{"compound": "MgAuZn2", "space_group": "I4/mmm", "system": "Cd substituting for Zn, 1 in 16", "method": "vdW-DF-cx", "remark": "doubtful", "DOS near EF (about ±0.4 eV) [states/eV per atom]": 0.240}
{"compound": "Hf6Zr2N", "space_group": "Fm-3m", "system": "neutral Zr vacancy, 36-atom cell", "method": "DFT (PBEsol)", "DOS near EF (about ±0.4 eV) [states/eV per atom]": 1.029}